Computed values

* amorphous InGaZnO$_4$, O atom (bonded to 2 In and 1 Ga; 2.87 Å from the defect) at an O vacancy holding one H (charge +1; as H on metal; the missing O was bonded to 2 In and 1 Ga; nearest metals Ga at 1.9 Å, In at 2.1 Å, In at 2.7 Å, In at 3.5 Å and In at 3.6 Å): DFT (r2SCAN) (remark: such values missed their lab check; a learned potential made the glass) ¹⁷O C_Q 5.44 MHz, asymmetry η$_Q$ of the quadrupole coupling tensor 0.48
* amorphous In-Ga-Zn oxide (In:Ga:Zn = 2:2:1), O atom (bonded to 1 In, 1 Ga and 1 Zn at 1.84 to 2.05 Å) (the higher in coupling of 2 such), defect-free, quenched sample 6: LAK on r2SCAN geometries (remark: such values missed their lab check; a learned potential made the glass) ¹⁷O C_Q 5.10 MHz
* amorphous 4:2:3 indium-gallium-zinc oxide, O atom (bonded to 1 In, 1 Ga and 1 Zn; to 2 In, 1 Ga and 1 Zn without the defect; 3.26 Å from the defect) at an O vacancy holding two H (charge 0; as two H on metals; the missing O was bonded to 4 In; nearest metals In at 2.1 Å, In at 2.2 Å, In at 2.6 Å, In at 2.6 Å and In at 3.3 Å): LAK on r2SCAN geometries (remark: such values missed their lab check; a learned potential made the glass) ¹⁷O C_Q 3.46 MHz
* amorphous Ga-Zn mixed oxide with a molar Ga-to-Zn ratio of 5:1, O atom (bonded to 3 Ga; to 2 Ga without the defect; 2.45 Å from the defect) at an O vacancy holding one H (charge +1; as H on metal; the missing O was bonded to 3 Ga; nearest metals Ga at 1.8 Å, Ga at 2.2 Å, Ga at 2.4 Å, Ga at 3.3 Å and Ga at 3.5 Å): DFT (r2SCAN) (remark: such values missed their lab check; a learned potential made the glass) ¹⁷O C_Q 4.97 MHz, asymmetry η$_Q$ of the quadrupole coupling tensor 0.77
* amorphous 3:1:2 indium-gallium-zinc oxide, O atom (neighbours Ga at 1.87 Å (which has 4 O), In at 2.17 Å (5 O), In at 2.21 Å (6 O); 2.96 Å from the defect) at an O vacancy (charge 0; the missing O was bonded to 1 In, 1 Ga and 2 Zn; nearest metals Ga at 1.7 Å, Zn at 1.8 Å, Zn at 1.9 Å, In at 2.6 Å and Ga at 3.3 Å): LAK on r2SCAN geometries (remark: such values missed their lab check; a learned potential made the glass) ¹⁷O C_Q 3.61 MHz, asymmetry η$_Q$ of the quadrupole coupling tensor 0.39
* amorphous In-Ga-Zn oxide (In:Ga:Zn = 1:2:1), O atom (bonded to 1 In and 2 Ga; 3.47 Å from the defect) at an O vacancy (charge 0; the missing O was bonded to 1 In, 2 Ga and 1 Zn; nearest metals Ga at 1.6 Å, In at 1.7 Å, Ga at 2.1 Å, Zn at 2.5 Å and Zn at 3.6 Å): DFT (r2SCAN) (remark: such values missed their lab check; a learned potential made the glass) ¹⁷O C_Q 6.57 MHz, asymmetry η$_Q$ of the quadrupole coupling tensor 0.21
* amorphous Ga-Zn mixed oxide with a molar Ga-to-Zn ratio of 1:5, O atom (bonded to 4 Zn; 3.60 Å from the defect) at an O vacancy holding one H (charge +1; as H on metal; the missing O was bonded to 1 Ga and 2 Zn; nearest metals Ga at 1.9 Å, Zn at 2.0 Å, Zn at 2.6 Å, Zn at 2.8 Å and Zn at 2.9 Å): HSE06 on r2SCAN geometries (remark: such values missed their lab check; a learned potential made the glass; includes a lasting rearrangement of the glass; the sign means little, as η is near 1) ¹⁷O C_Q 2.03 MHz
* amorphous In-Zn oxide (In:Zn = 1:1), O atom (bonded to 1 In and 3 Zn; 3.67 Å from the defect) at interstitial H (charge -1; as a hydroxyl; nearest metals In at 2.3 Å, In at 2.7 Å, Zn at 2.8 Å, In at 2.8 Å and Zn at 3.0 Å): HSE06 on r2SCAN geometries (remark: such values missed their lab check; a learned potential made the glass; it may ionize in a larger cell; metals trap two of the electrons, and in HSE06 such forms are almost never as stable as charge +1; includes a lasting rearrangement of the glass) ¹⁷O C_Q -1.83 MHz
* amorphous In$_2$O$_3$, O atom (bonded to 4 In; 2.60 Å from the defect) at an O vacancy holding one H (charge -1; as H on metal; the missing O was bonded to 3 In; nearest metals In at 1.8 Å, In at 1.9 Å, In at 2.2 Å, In at 3.5 Å and In at 3.5 Å): LAK on r2SCAN geometries (remark: such values missed their lab check; a learned potential made the glass; it may ionize in a larger cell; metals trap two of the electrons, and in HSE06 such forms are almost never as stable as charge +1) ¹⁷O C_Q -3.29 MHz
* amorphous In-Ga mixed oxide with a molar In-to-Ga ratio of 3:1, O atom (bonded to 3 In; 2.59 Å from the defect) at interstitial H (charge -1; as a hydroxyl; nearest metals In at 2.4 Å, In at 2.5 Å, In at 2.6 Å, Ga at 2.9 Å and In at 2.9 Å): DFT (r2SCAN) (remark: such values missed their lab check; a learned potential made the glass; it may ionize in a larger cell; metals trap two of the electrons, and in HSE06 such forms are almost never as stable as charge +1) ¹⁷O C_Q 4.54 MHz, asymmetry η$_Q$ of the quadrupole coupling tensor 0.77
* amorphous 5:1:3 indium-gallium-zinc oxide, O atom (bonded to 1 In, 1 Ga and 1 Zn; 2.91 Å from the defect) at interstitial H (charge -1; as H on metal; nearest metals Zn at 1.7 Å, Ga at 1.7 Å, Zn at 2.8 Å, Zn at 2.9 Å and Ga at 3.1 Å): HSE06 on r2SCAN geometries (remark: such values missed their lab check; a learned potential made the glass; usually not the lowest form at this charge; includes a lasting rearrangement of the glass) ¹⁷O C_Q 5.68 MHz
* amorphous 1:1:2 indium-gallium-zinc oxide, O atom (bonded to 1 In and 2 Ga at 1.80 to 2.16 Å), defect-free, quenched sample 3: LAK on r2SCAN geometries (remark: such values missed their lab check; a learned potential made the glass) ¹⁷O C_Q 4.24 MHz
* amorphous In-Ga-Zn oxide (In:Ga:Zn = 2:3:1), O atom (bonded to 3 In and 1 Ga at 1.90 to 2.62 Å), defect-free, quenched sample 2: DFT (r2SCAN) (remark: such values missed their lab check; a learned potential made the glass) ¹⁷O C_Q 4.23 MHz, asymmetry η$_Q$ of the quadrupole coupling tensor 0.53
* amorphous In-Zn oxide (In:Zn = 1:3), O atom (bonded to 4 Zn; 3.13 Å from the defect) at interstitial H (charge -1; as a hydroxyl; nearest metals Zn at 2.3 Å, Zn at 2.4 Å, Zn at 2.5 Å, Zn at 2.7 Å and Zn at 2.9 Å): DFT (r2SCAN) (remark: such values missed their lab check; a learned potential made the glass; it may ionize in a larger cell; metals trap two of the electrons, and in HSE06 such forms are almost never as stable as charge +1; includes a lasting rearrangement of the glass) ¹⁷O C_Q 0.97 MHz, asymmetry η$_Q$ of the quadrupole coupling tensor 0.28
* amorphous Ga-Zn mixed oxide with a molar Ga-to-Zn ratio of 1:1, O atom (bonded to 1 Ga and 3 Zn; 2.95 Å from the defect) at interstitial H (charge -1; as H on metal; nearest metals Zn at 1.6 Å, Zn at 1.9 Å, Ga at 2.2 Å, Ga at 3.0 Å and Ga at 3.1 Å): DFT (r2SCAN) (remark: such values missed their lab check; a learned potential made the glass; usually not the lowest form at this charge) ¹⁷O C_Q -3.69 MHz, asymmetry η$_Q$ of the quadrupole coupling tensor 0.72
* amorphous 3:2:1 indium-gallium-zinc oxide, O atom (bonded to 3 In and 1 Zn at 2.02 to 2.30 Å), defect-free, quenched sample 1: r2SCAN with semicore states (remark: such values missed their lab check; a learned potential made the glass; the sign means little, as η is near 1) ¹⁷O C_Q 2.08 MHz
* amorphous Ga-Zn oxide (Ga:Zn = 2:1), O atom (bonded to 1 Ga and 2 Zn; 3.73 Å from the defect) at an O vacancy holding two H (charge +2; as one H on metal and a hydroxyl; the missing O was bonded to 3 Ga; nearest metals Ga at 1.6 Å, Ga at 2.0 Å, Ga at 2.7 Å, Ga at 3.4 Å and Ga at 3.4 Å): LAK on r2SCAN geometries (remark: such values missed their lab check; a learned potential made the glass; includes a lasting rearrangement of the glass) ¹⁷O C_Q 4.71 MHz
* amorphous Ga2O3, O atom (bonded to 4 Ga; 2.63 Å from the defect) at interstitial H (charge -1; as H on metal; nearest metals Ga at 1.6 Å, Ga at 2.4 Å, Ga at 2.6 Å, Ga at 2.9 Å and Ga at 2.9 Å): DFT (r2SCAN) (remark: such values missed their lab check; a learned potential made the glass; the structure isn't a minimum in HSE06; usually not the lowest form at this charge; the sign means little, as η is near 1) ¹⁷O C_Q -2.92 MHz, asymmetry η$_Q$ of the quadrupole coupling tensor 0.90
* amorphous 2:1:2 indium-gallium-zinc oxide, O atom (bonded to 3 In and 1 Zn; 2.73 Å from the defect) at an O vacancy holding one H (charge +1; as H on metal; the missing O was bonded to 1 In, 1 Ga and 1 Zn; nearest metals Ga at 1.8 Å, Zn at 1.9 Å, In at 2.2 Å, In at 3.5 Å and Ga at 3.5 Å): HSE06 on r2SCAN geometries (remark: such values missed their lab check; a learned potential made the glass; the sign means little, as η is near 1) ¹⁷O C_Q -2.16 MHz
* amorphous In-Ga mixed oxide with a molar In-to-Ga ratio of 1:5, O atom (bonded to 1 In and 2 Ga; 3.21 Å from the defect) at an O vacancy holding one H (charge -1; as H on metal; the missing O was bonded to 1 In and 2 Ga; nearest metals Ga at 1.9 Å, In at 2.0 Å, Ga at 2.4 Å, Ga at 3.4 Å and Ga at 3.6 Å): HSE06 on r2SCAN geometries (remark: such values missed their lab check; a learned potential made the glass; metals trap two of the electrons, and in HSE06 such forms are almost never as stable as charge +1) ¹⁷O C_Q 5.77 MHz
* amorphous In-Ga-Zn oxide (In:Ga:Zn = 1:1:4), O atom (bonded to 1 In, 1 Ga and 2 Zn; 3.83 Å from the defect) at interstitial H (charge -1; as H on metal; nearest metals Ga at 1.5 Å, Ga at 2.3 Å, Zn at 2.5 Å, Zn at 3.0 Å and Ga at 3.1 Å): LAK on r2SCAN geometries (remark: such values missed their lab check; a learned potential made the glass; usually not the lowest form at this charge) ¹⁷O C_Q 2.32 MHz